Calculated properties

(0001) HgTe2Ti surface [P63/mmc, #194] by the study of adsorption in HSE06+D4 (starting from r²SCAN's structures) => HSE06-D4 Ead of Cl -0.15 eV
(0 1 0) ordered Na0.5Li1.5Mg3W5N10 surface [Pmm2, #25] by the study of adsorption in HSE06+D4 (starting from r²SCAN's structures) => HSE06-D4 Ead of Cl -1.39 eV
(0001) Ag4Ti5 surface [P3m1, #156] by the study of adsorption in HSE06+D4 (starting from r²SCAN's structures) (remark: on one of two sides that nearly tie) => HSE06-D4 Ead of Cl -0.79 eV
(0 1 0) ScSi6Ti2 surface [Cmcm, #63] by the study of adsorption in HSE06+D4 (starting from r²SCAN's structures) => HSE06-D4 Ead of Cl -1.20 eV, adsorption energy E_ads of OH calculated using HSE06 with the D4 dispersion correction -0.61 eV, HSE06+D4 adsorption energy difference ΔE_Cl* − ΔE_OH* -0.59 eV
(0001) Mg3N10Na2W5 surface [R3m, #160] by the study of adsorption in HSE06+D4 (starting from r²SCAN's structures) => HSE06-D4 Ead of Cl -1.53 eV
(0001) AlZn surface [R-3m, #166] by the study of adsorption in HSE06+D4 (starting from r²SCAN's structures) => HSE06-D4 Ead of Cl -0.86 eV
(0001) Al9Zn5 surface [R-3m, #166] by the study of adsorption in HSE06+D4 (starting from r²SCAN's structures) => HSE06-D4 Ead of Cl -0.95 eV
Li7Ti16N24 [Pmmm], (001) surface by the study of adsorption in HSE06+D4 (starting from r²SCAN's structures) => HSE06-D4 Ead of Cl 0.73 eV
Mg2Zn [P63/mmc], (0001) surface by the study of adsorption in HSE06+D4 (starting from r²SCAN's structures) => HSE06-D4 Ead of Cl -1.86 eV, adsorption energy E_ads of OH calculated using HSE06 with the D4 dispersion correction -1.63 eV, HSE06+D4 adsorption energy difference ΔE_Cl* − ΔE_OH* -0.23 eV
(0 1 0) Ge4Ti5 surface [Pnma, #62] by the study of adsorption in HSE06+D4 (starting from r²SCAN's structures) => HSE06-D4 Ead of Cl -2.41 eV
Ni2SiP [Pbca], (010) surface by the study of adsorption in HSE06+D4 (starting from r²SCAN's structures) => HSE06-D4 Ead of Cl -0.77 eV, adsorption energy E_ads of OH calculated using HSE06 with the D4 dispersion correction -0.67 eV, HSE06+D4 adsorption energy difference ΔE_Cl* − ΔE_OH* -0.10 eV
(10-12) AlPt2Ti surface [P63/mmc, #194] by the study of adsorption in HSE06+D4 (starting from r²SCAN's structures) => HSE06-D4 Ead of Cl -2.43 eV
(0 0 1) LiN3Ti2 surface [Immm, #71] by the study of adsorption in HSE06+D4 (starting from r²SCAN's structures) (remark: at this coverage) => HSE06-D4 Ead of Cl 0.71 eV